First-principles data

r2SCAN gives BaCaGa4O8 (Imm2) (temperature: 300, carriers: electrons, doping: 19) a mobility of electrons at 300 K by AMSET along the second-best axis of 37 cm²/(V s), a share of polar phonons in the pure crystal's scattering of electrons at 300 K of 96 %, a rate at which polar phonons scatter electrons in the pure crystal at 300 K of 124.7 per ps, a mobility with 10¹⁹ electrons per cm³ at 300 K by AMSET of 63 cm²/(V s), a conductivity with 10¹⁹ electrons per cm³ at 300 K by AMSET of 100 S/cm and a peak power factor with electrons at 300 K by AMSET along the best axis of 3.3 μW/(cm K²).
r2SCAN gives MgGa2S4 (R-3m) (temperature: 300, carriers: electrons, doping: 19) a mobility of electrons at 300 K by AMSET along the second-best axis of 210 cm²/(V s), a share of polar phonons in the pure crystal's scattering of electrons at 300 K of 95 %, a rate at which polar phonons scatter electrons in the pure crystal at 300 K of 39.4 per ps, a mobility with 10¹⁹ electrons per cm³ at 300 K by AMSET of 157 cm²/(V s), a conductivity with 10¹⁹ electrons per cm³ at 300 K by AMSET of 251 S/cm and a peak power factor with electrons at 300 K by AMSET along the best axis of 5.7 μW/(cm K²).
r2SCAN predicts that orthorhombic BaSi2 (temperature: 300, carriers: electrons, doping: 19) has a mobility of electrons at 300 K by AMSET along the second-best axis of 34 cm²/(V s), a share of polar phonons in the pure crystal's scattering of electrons at 300 K of 96 %, a rate at which polar phonons scatter electrons in the pure crystal at 300 K of 72.4 per ps, a mobility with 10¹⁹ electrons per cm³ at 300 K by AMSET of 53 cm²/(V s), a conductivity with 10¹⁹ electrons per cm³ at 300 K by AMSET of 84 S/cm and a peak power factor with electrons at 300 K by AMSET along the best axis of 41.8 μW/(cm K²).